Computed values

Au$_2$BaSbSe$_4$ (I222) by r2SCAN+rVV10 → density of states at the Fermi energy including spin-orbit interaction 0.66 per eV per atom
Sc13Ga2 (P-1) by r2SCAN → J$_s$ 0.024 T, spin polarisation P(E$_F$) 0.0 %